[DFT-r2SCAN] wurtzite AlN (space group P63mc), Cr on Al's site: distance from the Cr atom to its nearest neighbour, N (charge +1) = 1.87 Å, displacement of the Cr atom from the lattice site (charge +1) = 0.03 Å, distance from the Cr atom to its nearest neighbour, N (charge 0) = 1.96 Å, displacement of the Cr atom from the lattice site (charge 0) = 0.07 Å, distance from the Cr atom to its nearest neighbour, N (charge -1) = 2.02 Å, displacement of the Cr atom from the lattice site (charge -1) = 0.02 Å
[rev-vdW-DF2//r2SCAN+rVV10] Si(100)-(2×1) surface with one OH and one H per dimer and all OH groups aligned on one side of the row, reaction Si-H* + SiMe3(NMe2) → Si-SiMe3* + HNMe2 (SiMe3(NMe2) = (dimethylamino)trimethylsilane), lateral cell area: 1.18 nm² (remark: not checked against measurements): reaction energy (from the separated reactants to the adsorbed products) = -0.24 eV, reaction energy (from the separated reactants to the separated products) = 0.04 eV, desorption energy of the gaseous product = 0.29 eV
[HSE06 on r2SCAN+rVV10 geometries] unsupported 6-cation-layer (001) slab cleaved from ferroelectric o-Hf0.5Zr0.5O2 (Pca21), [001] polar axis, alternating Hf/Zr cation planes, OH⁻ adsorption on the positive face and H⁺ adsorption on the negative face, 3 of each per 53 Å² (1×2) cell (remark: not checked against measurements; sensitive to the arrangement of H): vacuum level at the polarization's positive face minus that at its negative face = 0.72 eV
[r2SCAN+rVV10] α-cristobalite SiO2(101) with a single-silanol density of 4.9 nm⁻², band of the O-H stretch of hydrogen-bonded OH bonded to Si (the higher in wavenumber of 2 such; one mode per cell) at the reacting site after the step O-SiH2I* + H2O → O-SiH2(OH)* + HI (earlier: SiH2I2 binds at O-H and loses I as HI), lateral cell size 1.6 nm² (remark: not checked against measurements; the product may have lower forms): infrared intensity (per cell, field normal to the surface) = 100 km/mol
[DFT-r2SCAN] amorphous InGaZnO4, Ga atom (bonded to 4 O; 3.85 Å from the defect) at interstitial H (charge -1; as a hydroxyl; nearest metals In at 2.6 Å, Zn at 2.6 Å, Ga at 2.7 Å, Ga at 2.8 Å and In at 3.0 Å) (remark: not checked against measurements; a learned potential made the glass; metals trap two of the electrons, and in HSE06 such forms are almost never as stable as charge +1; includes a lasting rearrangement of the glass; without the cell's charged background, about 0.2 eV higher per unit of positive charge; with the core hole its sign may differ): initial-state Ga 1s binding-energy shift (relative to its element's mean in the defect-free film) = 0.27 eV, initial-state Ga 1s binding-energy shift (relative to the same atom without the defect) = 0.54 eV
[PBE0-D3(BJ)] gas-phase reaction Ta(OEt)5 + NH3 → Ta(NH2)(OEt)4 + EtOH: magnitude of the transition state's imaginary frequency = 832 cm-1, N-H distance in the transition state (breaking bond) = 1.375 Å, Ta-O distance in the transition state (breaking bond) = 2.248 Å, O-H distance in the transition state (forming bond) = 1.138 Å, Ta-N distance in the transition state (forming bond) = 2.194 Å
[r2SCAN+rVV10] (001)-oriented polar orthorhombic ZrO2 (space group Pca2_1) between short-circuited titanium-terminated TiN(111) electrodes, thickness: 8 cation planes, electrodes: TiN (B1) strained to the film, model: abrupt single-domain, P reference: cubic fluorite (remark: not checked against measurements): lower principal strain of the electrode to fit the film (positive if tensile) = 1.7 %, higher principal strain of the electrode to fit the film (positive if tensile) = 1.9 %
[harmonic transition-state theory on RPBE//rev-vdW-DF2] dissociation of adsorbed RuH(PF3)3 into adsorbed Ru(PF3)3 and H on Ru(0001): log10 of the forward rate constant in s⁻¹ (200 °C) = 10.6, log10 of the forward rate constant in s⁻¹ (300 °C) = 11.0, log10 of the forward rate constant in s⁻¹ (400 °C) = 11.2, log10 of the backward rate constant in s⁻¹ (300 °C, per site at unit coverages) = 9.9
[ωB97M-V//ωB97X-D3(BJ)] gaseous MgHEt, name: ethylhydridomagnesium (remark: the ion is at best metastable): Mg 3s share of the extra electron's orbital in the relaxed anion = 35 %, H 1s share of the extra electron's orbital in the relaxed anion = 10 %, C 2p share of the extra electron's orbital in the relaxed anion = 6 %, share of the extra electron's orbital in the relaxed anion that lies outside the free atoms' occupied shells = 46 %, root-mean-square radius of the extra electron's orbital in the relaxed anion = 3.0 Å
[ωB97X-D3(BJ)] the product complex of the gas-phase ligand exchange Co(CH2CHCH2)(CO)3 + BH3 → CoH(CO)3 + BH2CH2CHCH2, singlet: entropy at 298 K and 1 bar relative to the separated reactants = -152.6 J/(mol K), Co-B distance (additional bond between the two reactants) = 2.62 Å, Co-B Mayer bond order (additional bond between the two reactants) = 0.26, total Hirshfeld charge on the first reactant's atoms = 0.19 e
[ωB97M-V//ωB97X-D3(BJ)] gaseous Ga(EtCp)Me, name: (ethylcyclopentadienyl)(methyl)gallium: Ga 4s share of the extra electron's orbital in the rearranged anion = 36 %, Ga 4p share of the extra electron's orbital in the rearranged anion = 27 %, C 2p share of the extra electron's orbital in the rearranged anion = 26 %, C 2s share of the extra electron's orbital in the rearranged anion = 4 %, share of the extra electron's orbital in the rearranged anion that lies outside the free atoms' occupied shells = 4 %, root-mean-square radius of the extra electron's orbital in the rearranged anion = 2.0 Å
[rev-vdW-DF2] the transition state for diffusion of N into the Si-terminated tetragonal MoSi2(112) surface, the most weakly bound atom of an adsorbed layer of 4.8 N atoms/nm² (4 per cell), with the others left on the surface, between its most stable site on the surface and that up to 2.15 Å deep: largest displacement of a host atom (in the cell, from all its N atoms together) = 0.71 Å, strain energy of the host lattice (in the cell, from all its N atoms together) = 2.25 eV
[scalar-relativistic Hartree-Fock] two-atom system of uncharged B and Mo in free space, lowest state found, referenced to the free atoms (remark: not checked against measurements): interaction energy (0.125 Å apart) = 9735.9 eV, interaction energy (0.15 Å apart) = 7034.2 eV, interaction energy (0.2 Å apart) = 4120.4 eV, interaction energy (0.25 Å apart) = 2678.7 eV, interaction energy (0.3 Å apart) = 1802.4 eV, interaction energy (0.35 Å apart) = 1236.4 eV
[r2SCAN+rVV10] MoF6 adsorbed on a β-Si3N4(0001) surface terminated with 6.0 OH nm⁻² and 6.0 NH nm⁻², not dissociated, surface concentration 0.67E14 cm-2 (remark: the surface is metastable, as it has a lower form; a bond of the surface opens): net Bader charge on the adsorbate = -0.42 e, vacuum level shift on adsorption = 0.46 eV
[r2SCAN+rVV10] antipolar orthorhombic (Pbca) HfO2 with W on 6.25% of the cation sites and compensating vacancies on 3.12% of the cation sites, stress-free, one quasi-random Hf29W2O64 cell (remark: not checked against measurements): energy relative to the polar Pca21 phase = -12.8 meV per formula unit
[RPBE//rev-vdW-DF2] scission of surface-bound H2 to 2 surface-bound H atoms on the Co/Si termination of CoSi2(110): activation barrier from the adsorbed reactant = 0.24 eV, energy of the transition state relative to the gas-phase reactant = 0.02 eV
[RPBE] cluster of 5 Ag atoms on the bare TiN(100) surface, lowest-energy structure found, unreacted with the surface (remark: the same calculation in r2SCAN+rVV10 missed its lab check; a larger cell may hold a lower, longer shape; the program warned about an electronic state): energy to detach one atom as an isolated adatom = 0.55 eV
[r2SCAN with semicore states] amorphous form of Ga2O3, Ga atom (bonded to 4 O at 1.85 to 1.87 Å), quenched, defect-free, sample ID 4 (remark: such values missed their lab check; a learned potential made the glass): quadrupole coupling C_Q of ⁷¹Ga = -20.9 MHz
[scalar-relativistic Hartree-Fock] two-atom system of uncharged Tc and La in free space, spin treatment: unrestricted, state: lowest found (remark: unlike r2SCAN's): net number of unpaired spins (0.7 Å apart) = 2, net number of unpaired spins (0.9 Å apart) = 2, net number of unpaired spins (1.8 Å apart) = 2
[PBEsol on r2SCAN+rVV10 geometries] perovskite SrTiO3, (001) film at -0.5% biaxial strain, space group I4cm, pseudocubic axes a ≤ b (remark: not checked against measurements): mean Born effective charge of Sr along a = 2.53 e, mean Born effective charge of Sr along b = 2.53 e, mean Born effective charge of Sr along c = 2.58 e, mean Born effective charge of Ti along a = 7.27 e, mean Born effective charge of Ti along b = 7.27 e, mean Born effective charge of Ti along c = 6.97 e
[r2SCAN+rVV10//rev-vdW-DF2] C6H6 adsorbed on Mo(321), simulation cell of 1.67 nm² in the surface plane (remark: not checked against measurements): mean adsorption energy per adsorbate (negative if bound) (0.6 per nm²) = -2.84 eV, mean adsorption energy per adsorbate (negative if bound) (1.2 per nm²) = -2.82 eV, mean adsorption energy per adsorbate (negative if bound) (1.8 per nm²) = -2.81 eV, mean adsorption energy per adsorbate (negative if bound) (2.4 per nm²) = -2.63 eV
[r2SCAN+rVV10] bare tungsten(110), inhibitor layer of ethanethiol (bound by EtSH → C2H5S* + ½ H2), 1.48 nm² surface unit cell, packing density 0.7 molecules/nm²: work function = 4.30 eV
[ωB97M-V without VV10//ωB97X-D3(BJ)] gaseous VCl3(SMe), name: trichloro(methanethiolato)vanadium (remark: not checked against measurements): mean static electronic polarizability = 17.4 Å³
[a collision-limit estimate on r2SCAN-D4//PBE0-D3(BJ)] the gas-phase reaction GeCl2(NH2)2 → GeCl(NH2)2 + Cl (remark: not checked against measurements): log10 of an upper bound on the high-pressure rate constant in s⁻¹ (200 °C) = -25.7, log10 of an upper bound on the high-pressure rate constant in s⁻¹ (300 °C) = -18.2, log10 of an upper bound on the high-pressure rate constant in s⁻¹ (400 °C) = -12.9
[scalar-relativistic r2SCAN] an isolated pair of neutral Se and Bi atoms, lowest electronic state found, spin-unrestricted: net number of unpaired spins (0.35 Å apart) = 1, net number of unpaired spins (0.4 Å apart) = 3, net number of unpaired spins (0.45 Å apart) = 3, net number of unpaired spins (0.5 Å apart) = 3, net number of unpaired spins (0.6 Å apart) = 3, net number of unpaired spins (0.7 Å apart) = 3
[rev-vdW-DF2] α-Al2O3 (surface orientation (0001), no adsorbates), ordered monolayer of the sulfonic acid C12H26O3S (R-SO3H → RSO3* + H*, R = dodecyl, H* on a surface anion), 5.11 molecules/nm², 1 per cell (remark: this kind of calculation missed its lab check): monolayer thickness (from the uncoated surface's top atom to the molecules', not counting H) = 15.9 Å
[DFT-PBEsol] TiO2 in the rutile structure with Si occupying 1 of the Ti sites in 8 formula units, single-domain (110)-oriented film, pseudomorphic on IrO2, Cm symmetry, axes of the ideal rutile cell with a ≤ b, at 0 K and constant strain (remark: the same calculation in r2SCAN+rVV10 missed its lab check; for one orientation of the dopants; the cell is polar, so this may be a frozen ferroelectric's response; r2SCAN+rVV10 missed a lab check of how strain shifts anatase's soft mode; undoped rutile TiO2 comes out much too soft): polarization induced by 1 MV/cm (normal to the film, in the softer sense) = 5.31 μC/cm², energy density stored at 1 MV/cm (normal to the film, in the softer sense) = 2.64 J/cm³
[PBE0-D3(BJ)//ωB97X-D3(BJ)] gas-phase ion-pair formation e⁻ + GaMe3(SMe2) → GaMe3⁻ + Me2S⁺ + e⁻ (remark: not checked against measurements): thermochemical threshold energy at 0 K = 9.15 eV
[DFT-PBEsol] hydroxylated monoclinic HfO2(-111), with 2.3 terminal OH and 2.3 bridging OH per nm², band of the O-H stretch of hydrogen-bonded OH bonded to two Hf (one mode per cell) at the reacting site after the step O-H* + SiMe2(NMe2)2 → O-SiMe2(NMe2)* + HNMe2, 1.3 nm² cell (remark: not checked against measurements; the product may have lower forms; rough, from few k-points): infrared intensity (per cell, summed over both in-plane directions) = 890 km/mol
[scalar-relativistic PBE0] an isolated pair of neutral Ti and Nb atoms, lowest electronic state found, relative to the separate atoms (remark: not checked against measurements): interaction energy (1.2 Å apart) = 38.38 eV, interaction energy (1.3 Å apart) = 21.67 eV, interaction energy (1.4 Å apart) = 11.25 eV, interaction energy (1.5 Å apart) = 4.996 eV, interaction energy (1.6 Å apart) = 1.184 eV, interaction energy (1.8 Å apart) = -1.842 eV
[LC-ωPBE-D3(BJ)/SMD//B3LYP-D4] aqueous reaction of water with the TiO2 model cluster TiF3-OTi(OH)3 that breaks the Ti–O bond, hydrolysis in pure water, 3 additional explicit water molecules (remark: this method missed its lab check; the change with temperature is unreliable; the metal has fewer neighbors than in many solids, so may react far more easily than its film; the metal may hold too few waters; ωB97M-V's barriers on metals are below measured ones; forms with a further bridge, which can be much lower, were left out): log10 of the Eyring rate per bond in s⁻¹ (80 °C, in pure water) = 4.9, log10 of the Eyring rate per bond in s⁻¹ (160 °C, in pure water) = 6.2
[rev-vdW-DF2] SiHI adsorbate on Si-terminated RhSi(011) with the MnP structure (lattice axes b < a < c): net Bader charge on the adsorbate = 0.39 e, work function change on adsorption (one adsorbate per 1.58 nm²) = -0.14 eV, highest harmonic wavenumber of the adsorbate = 2085 cm-1